Calculated properties

crystal & symmetry & case & theory & result \\
\hline
high-pressure cubic palladium(II) fluoride & - & Sb_Pd, substitution level 1/8 & optB88-vdW & density of electronic states g(E) within roughly 0.4 eV on either side of the Fermi level 0.544 states/eV per atom \\
Al11RhLa & P-1, triclinic & La_Al^{×} (next to 12 Al, 1 La and 1 Rh), 26-atom supercell & r²SCAN & density of electronic states g(E) within roughly 0.4 eV on either side of the Fermi level 0.399 states/eV per atom \\
Ti2Co3NiSi3Ge & P1 & - & r2SCAN+rVV10 & density of electronic states g(E) within roughly 0.4 eV on either side of the Fermi level 0.631 states/eV per atom; energy of mixing ΔE_mix (reference states: Ti2Co3NiSi4 and Ti2Co3NiGe4, both in space group C222) 1.290 meV per atom \\
HfNbSe3Te & Pm & - & HSE06 & density of electronic states g(E) within roughly 0.4 eV on either side of the Fermi level 0.399 states/eV per atom \\
ordered PtSSe0.5Te0.5 & P2/m, monoclinic & V_Se^{×}, 24-atom supercell & r²SCAN & density of electronic states g(E) within roughly 0.4 eV on either side of the Fermi level 0.320 states/eV per atom \\
Cu6LuO8 & Fm-3m, cubic & - & LDA+U & density of electronic states g(E) within roughly 0.4 eV on either side of the Fermi level 0.414 states/eV per atom \\
Mo5Ta2C3N4 & P-6m2, hexagonal & P_C (next to 3 Mo and 3 Ta), 8.33% P substitution & TASK & density of electronic states g(E) within roughly 0.4 eV on either side of the Fermi level 0.382 states/eV per atom \\
V3TiC2Ge2 & P3m1, trigonal & - & vdW-DF3-opt1 & density of electronic states g(E) within roughly 0.4 eV on either side of the Fermi level 0.609 states/eV per atom \\